First-principles data

We ran DFT (r2SCAN) on amorphous Al2O3 with a Ba3Au overlayer (remark: a learned potential made the glass; this method failed a lab check: effective work function on HfO₂) and found that its EWF is 3.23 eV.
When amorphous HfO2 with an AlMo overlayer is calculated with DFT (r2SCAN) (remark: a learned potential made the glass; this method failed a lab check: effective work function on HfO₂), the EWF is 3.69 eV.
We ran DFT (r2SCAN) on BiNb on amorphous ZrO2 (remark: a learned potential made the glass; this method failed a lab check: effective work function on HfO₂) and found that its EWF is 4.36 eV.
We ran DFT (r2SCAN) on amorphous HfO2 with a Sc overlayer (remark: a learned potential made the glass; this method failed a lab check: effective work function on HfO₂) and found that its EWF is 3.38 eV.
We ran DFT (r2SCAN) on amorphous HfO2 with an In3Hf overlayer (remark: a learned potential made the glass; this method failed a lab check: effective work function on HfO₂) and found that its EWF is 3.88 eV.
When amorphous Al2O3 with a MgMo overlayer is calculated with DFT (r2SCAN) (remark: a learned potential made the glass; this method failed a lab check: effective work function on HfO₂), the EWF is 3.40 eV.
When amorphous Al2O3 with a MnTi overlayer is calculated with DFT (r2SCAN) (remark: a learned potential made the glass; this method failed a lab check: effective work function on HfO₂), the EWF is 3.62 eV.
We ran DFT (r2SCAN) on amorphous SiO2 with a La3Cd overlayer (remark: a learned potential made the glass) and found that its EWF is 3.14 eV and its work function of the separated electrode is 2.75 eV.
We ran DFT (r2SCAN) on amorphous ZrO2 with a TcTi overlayer (remark: a learned potential made the glass; this method failed a lab check: effective work function on HfO₂) and found that its EWF is 3.96 eV.
When amorphous Al2O3 with a Fe3In overlayer is calculated with DFT (r2SCAN) (remark: a learned potential made the glass; this method failed a lab check: effective work function on HfO₂), the EWF is 4.25 eV.
When amorphous ZrO2 with a Zr3In overlayer is calculated with DFT (r2SCAN) (remark: a learned potential made the glass; this method failed a lab check: effective work function on HfO₂), the EWF is 3.71 eV.
When amorphous SiO2 with a Mo3Ni overlayer is calculated with DFT (r2SCAN) (remark: a learned potential made the glass), the EWF is 4.16 eV, the work function of the separated electrode is 4.17 eV and the work of separation with slabs frozen at the interface geometry is 1.40 J/m2.